Calculated properties

H2* on C6H6-precovered Mo(110), 2.3 C6H6 nm⁻², 1.75 nm² cell | optB88-vdW//rev-vdW-DF2 (remark: the same calculation in rev-vdW-DF2 missed its lab check on clean surfaces; it may split as it lands; the clean surface's cell may differ in width) | adsorption energy difference from the bare surface (positive if weaker) -0.02 eV
H2 adsorbed on Ru(0001) precovered with 2.0 tmm per nm², 1.02 nm² cell, tmm: trimethylenemethane | r2SCAN+rVV10//rev-vdW-DF2 (remark: the same calculation in rev-vdW-DF2 missed its lab check on clean surfaces; it may split as it lands) | adsorption energy difference from the bare surface (positive if weaker) 0.12 eV
RhCp(CO)2 adsorbed on Rh(111) precovered with 3.8 NH per nm², 1.57 nm² cell | RPBE//rev-vdW-DF2 (remark: the same calculation in rev-vdW-DF2 missed its lab check on clean surfaces; it may split as it lands) | adsorption energy difference from the bare surface (positive if weaker) 0.47 eV
adsorbed BH3 on Ir(111) with preadsorbed F at 13.6 atoms/nm², 1.03 nm² cell | optB88-vdW//rev-vdW-DF2 (remark: the same calculation in rev-vdW-DF2 missed its lab check on clean surfaces; it binds differently on the clean surface) | adsorption energy difference from the bare surface (positive if weaker) 2.25 eV